{"compound": "Sc3Te4", "space_group": "C2/m", "system": "(110) surface, 7.8 Å thin film", "method": "HSE06", "remark": "doubtful: it includes the strain energy of another functional's geometry", "surface energy [J/m2]": 0.6}
{"compound": "GaAl2N3", "space_group": "P31m", "method": "r2SCAN", "unit cell dimension a [Å]": 5.424, "lattice parameter c [Å]": 5.058, "volumetric mass density [g/cc]": 4.271, "⟨dNN⟩ [Å]": 1.896, "minimum interatomic distance [Å]": 1.873}
{"compound": "Mg2Ir3Zn6", "space_group": "C2/m", "system": "(001) surface, 9.5 Å thin film", "method": "PBEsol", "electron work function [eV]": 4.0}
{"compound": "AgCuF6", "space_group": "R-3", "system": "Au_Cu, 1 out of 4", "method": "M11", "remark": "doubtful", "calculated largest gap near EF [eV]": 2.167, "calculated electronic gap between occupied and empty levels [eV]": 0.000}
{"compound": "PtCuAl2", "space_group": "Fm-3m", "system": "neutral Pt-on-Al antisite, 32-atom cell", "method": "r2SCAN", "D(E) averaged from about 0.4 eV below to about 0.4 eV above EF [states/eV per atom]": 0.250}
{"compound": "Ba3Hf3As2P4", "space_group": "P-1", "method": "PET-OMat-S (machine-learned potential)", "transverse elastic wave velocity in the polycrystal [km/s]": 2.514, "Debye temperature from elastic constants [K]": 282.3}
{"compound": "In4GaP2Sb3", "space_group": "P1", "system": "Al_In (site 1 of 4), 1 out of 16", "method": "PBE0+SOC", "calculated largest gap near EF [eV]": 0.940, "calculated electronic gap between occupied and empty levels [eV]": 0.940}
{"compound": "Mn4C", "space_group": "Pm-3m", "method": "BEEF-vdW", "calculated energy gap [eV]": 0.0}
{"compound": "TaW7", "space_group": "R-3m", "system": "neutral Vac_W (site 3 of 3), 32-atom supercell", "method": "r2SCAN+SOC", "D(E) averaged from about 0.4 eV below to about 0.4 eV above EF [states/eV per atom]": 0.418}
{"compound": "LaYOs4", "space_group": "F-43m", "system": "Lu substituting for Y, 1 in 4", "method": "PBEsol", "ΔE_sub [eV]": 0.0}
{"compound": "RhAuGa3", "space_group": "C2/m", "system": "(110) surface, 13.1 Å film", "method": "r2SCAN", "electron work function [eV]": 4.6}
{"compound": "RuCuO4", "space_group": "Pnc2", "method": "AM05", "D(E) averaged from about 0.4 eV below to about 0.4 eV above EF [states/eV per atom]": 0.563}